| crystal | space group | case | method | remark | result |
|---|---|---|---|---|---|
| zinc-blende AlP | F-43m | Si on Al's site, charge +1 | r²SCAN + T-matrix | not checked against measurements; the defect's scattering is probably a little low; a weak resonance can come from the cell's size | resonant phonon-scattering frequency 6.4 THz |
| gas-phase dissociative electron attachment e⁻ + Si(nPr)Cl2 → Si(nPr)Cl⁻ + Cl | - | - | B2GP-PLYP-D3(BJ)//ωB97X-D3(BJ) | not checked against measurements | thermochemical threshold energy at 0 K 2.50 eV |
| clean C54-TiSi<sub>2</sub>(001) | - | O atom (bonded to C, and to Si and Ti of the surface) of intact adsorbed acetic acid, coverage 0.64 per nm² | PBEsol ΔSCF on r²SCAN+rVV10 geometries | its lab check passed, but had no case like this; the thin slab distorts; the surface is metastable, as it has a lower form | core-level O 1s binding energy (from the Fermi level, calibrated to one measured line) 532.18 eV |
| unsupported (001) nanosheet comprising 4 cationic layers of t-ZrO<sub>2</sub> (P42/nmc) | - | indexed on a 3.6 × 3.6 × 5.2 Å cell, with 2 × (O replaced by 2 F) on each face per 26 Å² cell | HSE06 on r²SCAN+rVV10 geometries | not checked against measurements; the film left that phase as it relaxed, and what it became depends on the search; the k-mesh can miss a band edge | ionisation energy (mean of both faces) 8.83 eV; electron affinity (mean of both faces) 3.28 eV; calculated band gap (counting any surface states) 5.5 eV |
| bixbyite In2O3 | Ia-3 | Bi on In's site, in its lowest form at each charge | r²SCAN | not checked against measurements | transition level above valence band (+1/0) 1.12 eV; pressure coefficient of the transition level's height above the valence band (+1/0) 17 meV/GPa; pressure coefficient of the transition level's depth below the conduction band (+1/0) 17 meV/GPa |
| the reaction Ru(CH3C(O)CC(CH3)O)* → Ru* + CH3C(O)CC(CH3)O* on Al-terminated RuAl(100) | - | - | harmonic transition-state theory on rev-vdW-DF2 | this method missed its lab check on barriers | log10 of the forward rate constant in s⁻¹ (200 °C) 4.9; log10 of the forward rate constant in s⁻¹ (300 °C) 6.3; log10 of the forward rate constant in s⁻¹ (400 °C) 7.3; log10 of the backward rate constant in s⁻¹ (300 °C, per site at unit coverages) 3.4 |
| amorphous Ga-Zn mixed oxide with a molar Ga-to-Zn ratio of 1:5 | - | Ga atom (bonded to 4 O at 1.78 to 1.88 Å), defect-free, quenched sample 1 | LAK on r²SCAN geometries | such values missed their lab check; a learned potential made the glass | quadrupole coupling C_Q of ⁷¹Ga -20.4 MHz |
| antipolar Pbca phase of HfO<sub>2</sub> with Ba substituted on 3.12% of the cation sites and 1.56% of the O sites vacant for charge compensation | - | clamped to the polar phase's (001) plane at -2% biaxial strain, in its own lowest orientation, one quasi-random Hf31BaO63 cell | DFT-LDA | not checked against measurements | shortest edge of the pseudocubic cell 4.879 Å; middle edge of the pseudocubic cell 5.098 Å; longest edge of the pseudocubic cell 5.206 Å |